Ge2BiSbTeSe4 (Cm), -3.6% biaxial strain in the (100) plane
functional: PBEsol
remark: doubtful
energy relative to the unstrained structure: 27.25 meV/atom

In2Al2AsSb3 (Pmm2, orthorhombic), (100) biaxial strain, ε∥ = +1.6%, ε⊥ = 0
functional: PBEsol
energy relative to the unstrained structure: 5.626 meV/atom
average in-plane normal stress (+ tensile, − compressive): 1.819 GPa

Ga3Al3NAs5 (Pmm2, orthorhombic), -0.8% (001) biaxial strain
functional: GFN1-xTB (tight binding)
energy relative to the unstrained structure: 0.798 meV/atom
average in-plane normal stress (+ tensile, − compressive): -0.778 GPa

BaSrTi2O6 (Cm, monoclinic), -1.5% (001) biaxial strain
functional: MACE-MPA-0 (machine-learned potential)
energy relative to the unstrained structure: 2.271 meV/atom
average in-plane normal stress (+ tensile, − compressive): -1.950 GPa

BaCdAs2O7 (P-1, triclinic), +3% (001) biaxial strain
functional: CHGNet 0.3.0 (machine-learned potential)
energy relative to the unstrained structure: 5.826 meV/atom
average in-plane normal stress (+ tensile, − compressive): 1.737 GPa

ordered Cd0.5Zn0.5O (P-4m2, tetragonal), [110], [001] shear strain component = +1.5%
functional: LDA
energy relative to the unstrained structure: 0.341 meV/atom
shear stress component: 0.541 GPa

IrPdSi2 (Pmn21), +1.5% biaxial strain in the (001) plane
functional: PET-MAD-S 1.6 (machine-learned potential)
energy relative to the unstrained structure: 5.960 meV/atom
average in-plane normal stress (+ tensile, − compressive): 4.319 GPa

In4Ga4S3Se5 (P3m1), +4.5% shear strain between [1-100] and [0001]
functional: PET-OMat-S+D3(BJ) (machine-learned potential)
energy relative to the unstrained structure: 1.200 meV/atom
shear stress component: 0.285 GPa

NiCu7 (Fm-3m), +2% biaxial strain in the (001) plane, other dimensions held
functional: PBEsol
remark: doubtful
energy relative to the unstrained structure: 8.916 meV/atom

SrCaTi2O6 (Cmcm, orthorhombic), -0.75% (010) biaxial strain
functional: PET-MAD-S 1.6 (machine-learned potential)
energy relative to the unstrained structure: 1.291 meV/atom
average in-plane normal stress (+ tensile, − compressive): -2.307 GPa

Pb2SiC (Pmm2, orthorhombic), uniaxially strained by -1.2% along [001]
functional: rev-vdW-DF2
remark: doubtful
energy relative to the unstrained structure: 0.181 meV/atom

LiGaS2 (P-3m1), +3% biaxial strain in the (0001) plane, other dimensions held
functional: PET-OMAD-S+D3(BJ) (machine-learned potential)
energy relative to the unstrained structure: 16.33 meV/atom
average in-plane normal stress (+ tensile, − compressive): 5.250 GPa

BiRuO3 (R3c, rhombohedral), -2.4% (0001) biaxial strain
functional: PET-OMAD-S (machine-learned potential)
energy relative to the unstrained structure: 14.06 meV/atom
average in-plane normal stress (+ tensile, − compressive): -7.593 GPa

CoV2Se4 (C2/m, monoclinic), uniaxially strained by +1% along [100]
functional: PET-OMAD-S (machine-learned potential)
energy relative to the unstrained structure: 0.756 meV/atom
tension-positive uniaxial stress: 1.497 GPa

ordered Sc0.75Al0.25N (Pmmm, orthorhombic), +1.5% (100) biaxial strain
functional: MACE-MPA-0 (machine-learned potential)
energy relative to the unstrained structure: 7.206 meV/atom
average in-plane normal stress (+ tensile, − compressive): 6.937 GPa

ordered Mg0.5Zn0.5Se (P3m1, trigonal), -0.8% (0001) biaxial strain
functional: PBEsol+D3(BJ)
energy relative to the unstrained structure: 0.867 meV/atom
average in-plane normal stress (+ tensile, − compressive): -0.728 GPa

Si-XII, uniaxially strained by +1% along [0001]
functional: PET-OMAD-S (machine-learned potential)
energy relative to the unstrained structure: 0.870 meV/atom
tension-positive uniaxial stress: 1.464 GPa

In6NP3Sb2 (P3m1, trigonal), uniaxially strained by -2.4% along [1-100]
functional: PBE
energy relative to the unstrained structure: 2.781 meV/atom
tension-positive uniaxial stress: -1.369 GPa

Bi6TeSe5 (P3m1, trigonal), -1% (0001) biaxial strain
functional: GFN1-xTB (tight binding)
energy relative to the unstrained structure: 1.176 meV/atom
average in-plane normal stress (+ tensile, − compressive): -0.691 GPa

Fe3PdN (Pm-3m, cubic), +2.4% (001) biaxial strain
functional: MACE-MPA-0 (machine-learned potential)
energy relative to the unstrained structure: 9.300 meV/atom
average in-plane normal stress (+ tensile, − compressive): 5.295 GPa

TaWN2 (Pmm2, orthorhombic), (001) biaxial strain, ε∥ = +1.5%, ε⊥ = 0
functional: MACE-MPA-0 (machine-learned potential)
energy relative to the unstrained structure: 13.45 meV/atom
average in-plane normal stress (+ tensile, − compressive): 13.03 GPa

Cs2CuF6 (Fm-3m, cubic), -4.5% (001) biaxial strain
functional: PET-OMat-S (machine-learned potential)
energy relative to the unstrained structure: 2.622 meV/atom
average in-plane normal stress (+ tensile, − compressive): -0.736 GPa

In3Ga3Al2N8 (Cm, monoclinic), -3% (100) biaxial strain
functional: GFN1-xTB (tight binding)
energy relative to the unstrained structure: 14.50 meV/atom
average in-plane normal stress (+ tensile, − compressive): -5.620 GPa

MgRh6P4 (P-6m2, hexagonal), -1% (0001) biaxial strain
functional: PET-MAD-S 1.6 (machine-learned potential)
energy relative to the unstrained structure: 2.390 meV/atom
average in-plane normal stress (+ tensile, − compressive): -2.817 GPa

MoFe2Al (I4/mmm, tetragonal), -4.5% (001) biaxial strain
functional: SevenNet-l3i5 (machine-learned potential)
remark: doubtful
energy relative to the unstrained structure: 14.67 meV/atom
average in-plane normal stress (+ tensile, − compressive): -2.203 GPa

zincblende AlP, uniaxially strained by +1.6% along [110]
functional: PBEsol
energy relative to the unstrained structure: 1.943 meV/atom
tension-positive uniaxial stress: 1.904 GPa

γ-CuBr (F-43m), +1% biaxial strain in the (001) plane
functional: PET-OMAD-S (machine-learned potential)
energy relative to the unstrained structure: 0.371 meV/atom
average in-plane normal stress (+ tensile, − compressive): 0.267 GPa

Sb2S3 (R-3m, rhombohedral), -2.4% (0001) biaxial strain
functional: PBE+D3(BJ)
energy relative to the unstrained structure: 9.730 meV/atom
average in-plane normal stress (+ tensile, − compressive): -2.806 GPa

wurtzite Si0.5Ge0.5, +2% (0001) biaxial strain
functional: PET-OMat-S (machine-learned potential)
energy relative to the unstrained structure: 9.558 meV/atom
average in-plane normal stress (+ tensile, − compressive): 3.352 GPa

ZnSiN2 (R3m), -2.4% biaxial strain in the (0001) plane
functional: LDA
energy relative to the unstrained structure: 16.09 meV/atom
average in-plane normal stress (+ tensile, − compressive): -10.84 GPa

Pb2AlTaO6 (P4/mmm), +3% shear strain between [001] and [110]
functional: PET-OMat-S+D3(BJ) (machine-learned potential)
energy relative to the unstrained structure: 3.784 meV/atom
shear stress component: 3.267 GPa

SrIn2As2 (P63/mmc, hexagonal), uniaxially strained by -3.6% along [11-20]
functional: PBEsol
energy relative to the unstrained structure: 9.480 meV/atom
tension-positive uniaxial stress: -3.016 GPa